DFT results

compound & space group & system & method & remark & result \\
\hline
amorphous WO3 with 4.1 OH/nm² (model of the native oxide on W) & - & MoO2Cl2 adsorbed on a full inhibitor layer of acetic acid (bound by AcOH + OH* → C2H3O2* + H2O; 3.4 per nm²), 1.46 nm² periodic slab model & transition-state theory on HSE06-D3(BJ)//r²SCAN+rVV10 & not checked against measurements; one patch of a glass that a learned potential made; with estimated vibrations & Arrhenius activation energy of molecular desorption (400 °C) 0.97 eV; log10 of the rate constant of molecular desorption in s⁻¹ (250 °C) 8.5; log10 of the rate constant of molecular desorption in s⁻¹ (400 °C) 10.6; log10 of the rate constant of molecular desorption in s⁻¹ (550 °C) 11.9 \\
molybdenum disilicide & I4/mmm, #139 & Sn in solid solution, rich limits from the elemental reference phases or the onset of spontaneous vacancy formation, neglecting secondary compound phases & r²SCAN & not checked against measurements; may not be converged with the cell's size; a lower, disordered structure isn't counted; this route is in doubt & equilibrium activation energy of diffusion as an interstitial, from its most stable site (Mo-rich) 8.56 eV; equilibrium activation energy of diffusion as an interstitial, from its most stable site (Si-rich) 7.86 eV \\